DFT results

## VW₂ (I4/mmm), manganese-for-vanadium substitution (Mn_V), substituted fraction x = 1/9
r2SCAN results
electronic density of states near the Fermi level (within about 0.4 eV): 0.429 states/eV per atom

## Ta₃WRu₂ (P4/mmm)
r2SCAN+SOC results
electronic density of states near the Fermi level (within about 0.2 eV): 0.686 states/eV per atom